| Crystal | Symmetry | Theory | Result |
|---|---|---|---|
| monoclinic Bi2 F7 | #11 | r2SCAN+rVV10 | average volume per atom 14.6 A^3/atom |
| orthorhombic B4 Ho1 W1 | #55 | r2SCAN | energy offset between the first and second valence bands 0.00 eV |
| tetragonal Br1 Cl5 Cs2 Re1 | #107 | r2SCAN+rVV10 | in-plane (ab) electron effective mass 2.3 m₀ |
| monoclinic Ac1 K3 Pr2 S6 | #12 | r2SCAN+rVV10 | energy offset between the first and second valence bands 0.00 eV |
| Ba2ZnIn4Ge3 | P-4m2 | r2SCAN | G-modulus 16.7 GPa; E 44.7 GPa; Poisson ratio (ν) 0.34; ρ 6.32 g/cm3; inverse volume compressibility 46.3 GPa; universal anisotropic index 2.0 |
| orthorhombic Ag1 La1 Pt1 | #51 | r2SCAN | N(E_F) 0.61 per eV per atom |
| hexagonal Ge3 La2 Mg3 Zn3 | #189 | r2SCAN | reflectance at 450 nm 53 %; reflectance at 550 nm 60 %; reflectance at 633 nm 58 %; reflectance at 650 nm 57 % |
| monoclinic Ba4 Ho1 O12 Pt3 | #12 | r2SCAN | ΔE_f -2.13 eV atom⁻¹ |
| tetragonal Mn1 Pt4 W1 | #123 | r2SCAN | density of states at the Fermi level with spin-orbit coupling 0.51 per eV per atom; spin-orbit-corrected cohesive energy E_coh 5.64 eV atom⁻¹ |
| Y2AgAuS4 | P-6m2 | HSE06 | computed energy band gap 2.81 eV |
| SrCdGeCl6 | P42nm | r2SCAN+rVV10 | avg. Bader charge (Sr) 1.63 e; avg. Bader charge (Cd) 1.25 e; avg. Bader charge (Ge) 1.22 e; avg. Bader charge (Cl) -0.68 e |
| tetragonal Ag2 Hg1 O4 | #88 | r2SCAN shifted to the HSE06 gap | long-wavelength refractive index 2.92; electronic dielectric constant 8.54; refractive index at 589 nm 3.37; long-wavelength birefringence 0.371; birefringence Δn at 589 nm 0.526; photon energy at which the direct absorption coefficient reaches 1 μm⁻¹ 1.90 eV |